Computed values

compound, symmetry, theory, relative energy of the half-Heusler phase [meV/atom]
NaFeAs, P4/nmm, r2SCAN, 428